First-principles data

formula & system & theory & remark & result \\
\hline
indium- and yttrium-codoped wurtzite AlN, with 4.17% and 4.17% of cation sites occupied, respectively & cell and ions relaxed to zero stress, one Al44In2Y2N48 SQS cell, single ferroelectric domain & DFT-HSE06 & not checked against measurements & elastic tensor component C11 371 GPa; elastic tensor component C12 140 GPa; elastic tensor component C13 113 GPa; elastic tensor component C33 347 GPa; elastic tensor component C44 111 GPa \\
gaseous InMe2(iPr-amd) & iPr-amd: N,N'-diisopropylacetamidinato & PBE0-D3(BJ) & - & μ 2.26 D; ε_HOMO -5.80 eV; calculated frontier orbital energy gap 5.46 eV; zero-point energy (ZPE) 826.0 kJ mol⁻¹; standard entropy S° at 298 K 606 J/(mol K); harmonic wavenumber of the strongest infrared band 1585 1/cm \\
layered hexagonal (held flat) Al0.83Sc0.17N with compensating vacancies on 2.08% of the cation sites and compensating vacancies on 2.08% of the N sites & unstressed, disorder represented by a single Al39Sc8N47 quasirandom cell & r²SCAN+rVV10 & - & cell volume divided by the number of cation sites 20.64 Å3; axial ratio 1.266 \\
gas-phase ion-pair formation e⁻ + Ru(EtCp)2 → Ru(EtCp)⁺ + EtCp⁻ + e⁻ & - & B2GP-PLYP-D3(BJ)//ωB97X-D3(BJ) & not checked against measurements & 0 K thermochemical limit for the reaction 9.97 eV \\
missing O atom near the interface of amorphous ZrO2 with amorphous Al2O3 & at a depth of 0.9 Å in amorphous Al2O3 from interface 1, with 2 Al and 1 Zr nearest neighbors & DFT-r2SCAN & one site in one model; a metastable level in HSE06; includes a wider rearrangement of the stack; not converged with the cell's size; a lower structure may be missing; the same calculation in HSE06 missed its lab check & thermodynamic charge-state transition energy (+2/+1) measured from the valence band top of amorphous ZrO2 3.56 eV \\
InGaZnO4 (R3m) containing 1.4×10²¹ cm⁻³ of Sb_Zn defects (11.1% of Zn sites) & Ga/Zn layer-ordered crystal, periodic neutral dopants, pristine r2SCAN cell, no SOC & HSE06 on r²SCAN geometries & not checked against measurements; one dopant per cell can't show mixed charge states & number of conduction electrons per impurity atom 1 \\
single-layer MoS2 with an amorphous Al2O3 overlayer & added F atom (bonded to 1 Al at 1.66 Å; 0.8 Å into the amorphous Al2O3 from the interface) at an O dangling bond (backed by one Al) with F in place of the O (charge 0; 0.8 Å into the amorphous Al2O3 from the interface) in a stack & HSE06 ΔSCF on HSE06+D3(BJ) geometries & atoms' shifts narrowly missed their lab check; one small model of the interface & core-level F 1s binding energy (from the valence band maximum of monolayer MoS2, calibrated to one measured line) 683.44 eV \\
formation of Mo(NH2)I3* and I* from Mo(NH2)I4* on the Mo/N-terminated β-Mo2N(001) slab & - & RPBE//rev-vdW-DF2 & this method puts whole depositions too far uphill; the program warned about an electronic state; close to its periodic image, so may depend on the cell's size & reaction energy at infinite separation of the adsorbed species -1.08 eV \\